the product complex of the gas-phase protolysis Rh(EtCp)(cod) + CH3OH → Rh(CH3O)(cod) + EtCpH (singlet; EtCpH: 1-ethylcyclopentadiene, cod: 1,5-cyclooctadiene) was studied in ωB97X-D3(BJ), where its distance between the Rh and C atoms whose bond is broken in the reaction equals 2.42 angstrom, its Mayer bond order (MBO) of the Rh–C bond cleaved during the reaction equals 0.61, its distance between the H and O atoms whose bond is broken in the reaction equals 4.50 angstrom, its Mayer bond order (MBO) of the H–O bond cleaved during the reaction equals 0.00, its rhodium–oxygen distance for the bond that the reaction forms equals 1.98 angstrom and its MBO(Rh–O) for the bond formed during the reaction equals 0.57. Within ωB97X-D3(BJ), the reaction of Rh(CH2CHCH2)3 with CH3SH to form Rh(CH2CHCH2)2(CH3S) and CH3CHCH2 in the gas phase is found to have a r(Rh–C) of the reacting bond in the first reactant of 2.13 angstrom, a Mayer's bond order for the reacting rhodium-carbon bond in the first-listed reactant of 1.77, a Hirshfeld partial charge on the Rh atom of the first reactant of 0.39 e, a length of the reacting H–S bond in the second reactant of 1.34 angstrom and a Mayer bond order (MBO) of the reactive H–S bond in the second reactant of 0.98. gas-phase protolytic ligand exchange between Rh(CH2CHCH2)(CO)2 and CH3C(O)OH forming Rh(CH3C(O)O)(CO)2 and CH3CHCH2 was studied in ωB97X-D3(BJ), where its r(Rh–C) of the reacting bond in the first reactant equals 2.17 angstrom, its Mayer's bond order for the reacting rhodium-carbon bond in the first-listed reactant equals 1.51, its Hirshfeld partial charge on the Rh atom of the first reactant equals 0.16 e, its length of the reacting H–O bond in the second reactant equals 0.97 angstrom and its Mayer bond order (MBO) of the reactive H–O bond in the second reactant equals 0.95.